DFT results

isolated neutral H–Fe atom pair, lowest electronic state found, head-on collision, by centre-of-mass energy by scalar-relativistic ωB97M-V (remark: not checked against measurements) → turning-point distance for a collision energy of 1000 eV 0.1526 Å, turning-point distance for a collision energy of 3000 eV 0.0750 Å
gas-phase dissociation GeF4(py)⁺ (in loosely held pieces) → GeF3(py)⁺ + F, py: pyridine by ωB97M-V//ωB97X-D3(BJ) (remark: not checked against measurements) → fragmentation energy at 0 K 1.65 eV
amorphous SiOₓ with x = 1.5 (modelled as Si44O66), reaction Si-Si + H2O → Si-OH + H-Si of one molecule with one Si-Si bond, at one 2.42 Å bond picked for a low transition state and for a low product, with the attacked Si bonded to 2 O and 2 Si, and the leaving Si to 2 O and 2 Si at angles of 102°, 111° and 117° to the bond, in the product by r²SCAN+rVV10 (remark: the glass is a bond-switching model) → distance d between the Si at the site of attack and the leaving Si 3.57 Å, Si(attacked)–O(molecule) distance 1.63 Å, d(O_molecule–H_transferred) 2.41 Å, r(leaving Si···transferred H) 1.48 Å
HfO2 (Pca21), vacancy of Hf, net spin 0 μB at charge -2 and 1 μB at charge -3, in a metastable form at charge -3 by DFT-r2SCAN (remark: one charge is never the lowest (negative U); this method missed its lab check) → transition level ε(3-/2-) measured from the VBM 1.18 eV, transition level ε(3-/2-) measured down from the CBM 3.76 eV
Mo single atom + 2 V_S2 (adjacent columns) in free-standing 1H-MoS2 monolayer by rev-vdW-DF2 on r²SCAN+rVV10 geometries (remark: not checked against measurements; a lower path may be missing; leaving the opening costs more) → energy barrier for passing through the monolayer from the landing site 1.82 eV, penetration barrier through the sheet from the most stable site 2.07 eV
Cr(CO)6 on unpassivated, bare Ru(0001), coverage 0.99 per nm², intact by r²SCAN+rVV10 (remark: at best metastable, as a reacted form is lower in r2SCAN+rVV10) → surface deformation energy 0.76 eV, energy cost of distorting the adsorbate from its free geometry to its adsorbed geometry 3.62 eV, interaction energy between the deformed adsorbate and the deformed surface -7.86 eV, E_ads,nl (nonlocal dispersion part of the adsorption energy) -1.01 eV
isolated neutral Ti–Ru atom pair, lowest electronic state found, head-on collision, by centre-of-mass energy by scalar-relativistic PBE0 (remark: not checked against measurements) → turning-point distance for a collision energy of 1 eV 1.477 Å, turning-point distance for a collision energy of 3 eV 1.436 Å, turning-point distance for a collision energy of 10 eV 1.341 Å, turning-point distance for a collision energy of 30 eV 1.198 Å, turning-point distance for a collision energy of 100 eV 0.993 Å, turning-point distance for a collision energy of 300 eV 0.796 Å
O_i defect in amorphous In-Zn oxide, cation ratio In:Zn = 5:1, at a site where it rests at charge 0 as a peroxide ion, with O bonded to In at 2.31 Å, In at 2.36 Å, In at 2.42 Å, and O bonded to Zn at 2.06 Å, In at 2.20 Å, In at 2.39 Å by DFT-r2SCAN (remark: a learned potential made the glass; not checked against measurements, and a related check on crystals missed; one site in one model) → transition level ε(2-/0) measured from the VBM 0.83 eV